Calculated properties

ωB97M-V//ωB97X-D3(BJ) run on the gas-phase dissociation Hf(OiPr)⁺ → Hf + OiPr⁺ (rearranged) (remark: not checked against measurements; an atom's spin-orbit lowering may be too small) finished: reaction energy for dissociation at 0 K = 4.87 eV
ωB97M-V//ωB97X-D3(BJ) run on gas-phase F-loss channel [GeF2(NH2)]⁺ → [GeF(NH2)]⁺ + F (remark: not checked against measurements) finished: reaction energy for dissociation at 0 K = 4.19 eV
ωB97M-V//ωB97X-D3(BJ) run on gas-phase dissociation MgCl(NHtBu)⁻ → MgCl⁻ + NHtBu (remark: not checked against measurements) finished: reaction energy for dissociation at 0 K = 2.26 eV
ωB97M-V//ωB97X-D3(BJ) run on the gas-phase dissociation BEt2Cl⁻ → BEtCl⁻ + C2H5 (remark: not checked against measurements; the ion is at best metastable) finished: reaction energy for dissociation at 0 K = 3.22 eV
ωB97M-V//ωB97X-D3(BJ) run on gas-phase dissociation C2F5Cl⁻ (much stretched) → C2F5⁻ + Cl, parent molecule: chloropentafluoroethane (remark: not checked against measurements) finished: reaction energy for dissociation at 0 K = 2.32 eV
ωB97M-V//ωB97X-D3(BJ) run on gas-phase dissociation GaMe(OiPr)⁻ → Ga(OiPr) + CH3⁻ (remark: not checked against measurements) finished: reaction energy for dissociation at 0 K = 2.32 eV
ωB97M-V//ωB97X-D3(BJ) run on dissociation of NbFCl4⁻ into NbCl4 and F⁻ in the gas phase (remark: not checked against measurements) finished: reaction energy for dissociation at 0 K = 4.47 eV
ωB97M-V//ωB97X-D3(BJ) run on gas-phase dissociation La(SiH3)3⁺ (rearranged) → La(SiH3)2⁺ (rearranged) + SiH3 (remark: not checked against measurements) finished: reaction energy for dissociation at 0 K = 1.66 eV
ωB97M-V//ωB97X-D3(BJ) run on dissociation of SiN⁺ into Si and N⁺ in the gas phase, parent molecule: silicon mononitride (remark: not checked against measurements) finished: reaction energy for dissociation at 0 K = 9.36 eV
ωB97M-V//ωB97X-D3(BJ) run on dissociation of SCl⁺ into S and Cl⁺ in the gas phase (remark: not checked against measurements) finished: reaction energy for dissociation at 0 K = 6.41 eV
ωB97M-V//ωB97X-D3(BJ) run on the gas-phase dissociation CBrI⁺ → CBr + I⁺ (remark: not checked against measurements) finished: reaction energy for dissociation at 0 K = 3.78 eV
ωB97M-V//ωB97X-D3(BJ) run on the gas-phase dissociation GaCl2(OMe)⁺ → GaCl2 + OCH3⁺ (rearranged) (remark: not checked against measurements) finished: reaction energy for dissociation at 0 K = 0.74 eV
ωB97M-V//ωB97X-D3(BJ) run on removal of a neutral NO fragment from Fe(CO)2(NO)2⁺ in vacuum to leave Fe(CO)2(NO)⁺ (remark: not checked against measurements; spin-contaminated) finished: reaction energy for dissociation at 0 K = 1.07 eV
ωB97M-V//ωB97X-D3(BJ) run on the gas-phase dissociation Ta(NH2)5⁺ → Ta(NH2)4⁺ + NH2 (remark: not checked against measurements) finished: reaction energy for dissociation at 0 K = 0.94 eV
ωB97M-V//ωB97X-D3(BJ) run on H⁺ elimination from TaH2Cl2⁺ in vacuum to yield TaHCl2 (remark: not checked against measurements) finished: reaction energy for dissociation at 0 K = 8.68 eV
ωB97M-V//ωB97X-D3(BJ) run on IrBr(CO)2⁺ → CO⁺ + IrBr(CO) (gas phase) (remark: not checked against measurements; includes a large, rough spin-orbit shift) finished: reaction energy for dissociation at 0 K = 7.32 eV
ωB97M-V//ωB97X-D3(BJ) run on the gas-phase dissociation CHClI2⁺ (rearranged) → CHClI⁺ + I (remark: not checked against measurements) finished: reaction energy for dissociation at 0 K = 0.62 eV
ωB97M-V//ωB97X-D3(BJ) run on Ge(SH)⁺ → Ge⁺ + SH (gas phase) (remark: not checked against measurements) finished: reaction energy for dissociation at 0 K = 3.70 eV
ωB97M-V//ωB97X-D3(BJ) run on gas-phase dissociation MgCl(OSiMe3)⁺ → MgCl + OSiMe3⁺ (rearranged) (remark: not checked against measurements) finished: reaction energy for dissociation at 0 K = 1.95 eV
ωB97M-V//ωB97X-D3(BJ) run on gas-phase dissociation NbMe2⁺ → NbMe + CH3⁺ (remark: not checked against measurements) finished: reaction energy for dissociation at 0 K = 5.92 eV
ωB97M-V//ωB97X-D3(BJ) run on gas-phase dissociation GaBr3(PMe3)⁻ → GaBr2(PMe3)⁻ + Br (remark: not checked against measurements) finished: reaction energy for dissociation at 0 K = 2.31 eV
ωB97M-V//ωB97X-D3(BJ) run on gas-phase dissociation Ta(NtBu)H⁺ → TaH⁺ + NtBu (remark: not checked against measurements) finished: reaction energy for dissociation at 0 K = 6.42 eV
ωB97M-V//ωB97X-D3(BJ) run on removal of a neutral SiH3O fragment from AlCl(OSiH3)⁺ in vacuum to leave AlCl⁺ (remark: not checked against measurements) finished: reaction energy for dissociation at 0 K = 5.41 eV
ωB97M-V//ωB97X-D3(BJ) run on gas-phase dissociation CF3C≡CF⁺ → CF3CC + F⁺, parent molecule: tetrafluoropropyne (remark: not checked against measurements) finished: reaction energy for dissociation at 0 K = 11.77 eV